DFT results

## interstitial-type O defect near the boundary of non-crystalline Al2O3 on non-crystalline In3GaZn2O8, 2.4 Å into amorphous In3GaZn2O8 from interface 1, bonded to 2 Ga + 1 O at charge +2 and to 2 Ga + 1 Zn at charge -2
TASK results
remark: one site in one model; a metastable level in HSE06; the glass itself may hold the carrier; the defect moves or rebonds away from this site; its depth differs with its charge; the same calculation in HSE06 missed its lab check
E(0/-1) − EV, with EV of amorphous In3GaZn2O8: 0.56 eV